First-principles data

At the r²SCAN level, orthorhombic LiSiON (Pca2_1, No. 29) (species: Si3N4) shows an energy to give off solid Si3N4 of 0.75 eV per formula unit of Si₃N₄ and a weight fraction released as Si3N4 in the first step of 53.9 %.